Compound	Space group	Case	Method	Remark	Result	lab value
Ni2NbBO6	Pnma	(310) surface	r2SCAN	-	E_surf 1.17 J m-2	-
monoclinic Sc8OsAu2	#12	temperature: 300, doping: 20	r2SCAN	-	N_v*K* for electrons (n = 10²⁰ cm⁻³, T = 300 K) 7.3; Fermi surface complexity factor at 300 K for a hole concentration of 10²⁰ cm⁻³ 6.2; two-signed Seebeck coefficient at 300 K 35 μV/K	-
Hg8Cd3CrTe12	P1	(110) surface	r2SCAN+rVV10	-	E_surf 0.34 J m-2	-
(1-12) triclinic Zr7N8 surface	#2	-	r2SCAN	-	E_surf 1.44 J m-2	-
tetragonal MgZrBi	#129	-	r2SCAN, with faces that a learned potential relaxed and DFT didn't	-	formation energy of a 5 nm nanoparticle from MLIP-relaxed slabs (no DFT relaxation) -0.244 eV per atom	-
hexagonal Nd5Ge3N	#193	-	r2SCAN	-	atomic volume 24.7 A^3/atom	-
Hf3GeO8	I-42m	-	a fit to the RPA's screening (on r2SCAN's bands)	-	inverse range of the dielectric screening 1.51 Å⁻¹	-
Sc3Ni2Si3	Cmcm	-	PBEsol	-	average formation energy E_f for a vacancy set 2.11 eV	-
zinc gallate spinel	-	-	HSE06	-	theoretical E_gap 4.39 eV	-
CsRh2P2	I4/mmm	-	r2SCAN	-	bulk elastic modulus 61 GPa	-
Ta5Nb5Mo2	C2/m	(110) surface	r2SCAN	-	E_surf 2.75 J m-2	-
chalcopyrite zinc tin phosphide	#122	-	the study of doping limits (r2SCAN+rVV10, against HSE06's band edges)	-	n-type doping limit below the CBM 0.29 eV; p-type Fermi-level pinning energy above the valence-band maximum -0.02 eV	-
Y2HfO5	Cmcm	interstitial S	the study of a defect (r2SCAN, against HSE06's band edges)	-	mid-gap defect formation energy in the most favourable chemical-potential limit 1.95 eV; formation energy of the interstitial with the Fermi level at midgap, referenced to the pure element 1.49 eV	-
(101) tetragonal LiBSe2 surface	#122	-	r2SCAN	-	E_surf 0.40 J m-2	-
monoclinic ZnTeO4	#13	-	HSE06	-	theoretical E_gap 2.71 eV	-
monoclinic ScZr4N	#15	neutral N vacancy	r2SCAN	-	change in net magnetic moment per vacancy 0.00 μB	-
trigonal Sr2PdIn6	#164	-	r2SCAN	-	shear modulus G 17 GPa; modulus of elasticity 45 GPa	-
triclinic AgHg3Cl8	#2	bands: r2scan	constrained RPA (on r2SCAN's bands without spin)	-	U_cRPA (frontier d bands) 2.3 eV; U/W for the frontier d manifold in the constrained random-phase approximation 4.84; ion-to-ion electron-transfer cost over the orbitals' spread due to hopping 5.09	-
TlTbTe2	R-3m	-	HSE06	4f levels left out	theoretical E_gap 0.94 eV	-
monoclinic Zn3Te2Se	#9	Ni at an interstitial site	r2SCAN+rVV10	-	Ni–host binding energy for a single guest atom -1.79 eV; volume change on inserting one Ni atom 4.8 Å^3; change in total cell magnetisation on addition of one nickel atom 0.00 μB	-
(100) inverse perovskite Eu3PbO surface	-	-	r2SCAN	-	E_surf 0.78 J m-2	-
orthorhombic Co5Au3	#65	-	r2SCAN	-	crystal elongation from the Wulff construction 1.014; flatness of the crystal's equilibrium form 1.01; Wulff area ratio A_{hkl}/A_total for the dominant form 46 %; area-averaged γ of the equilibrium crystal shape (ECS) 1.51 J m-2; formation energy ΔE_f for a 5 nm crystallite 0.347 eV per atom; sphericity Ψ of the equilibrium particle shape 0.95	-
LiCuMnO4	Imma	(110) surface	r2SCAN	on (110), N next to Mn, H to O	dissociative chemisorption energy of NH3 with fragments on neighbouring sites at the r²SCAN level -0.56 eV	-
MgSeO3	C2/c	-	HSE06	-	E_form -1.68 eV per atom	MgSeO3 (amorphous): formation enthalpy -1.8494 eV/atom (298 K)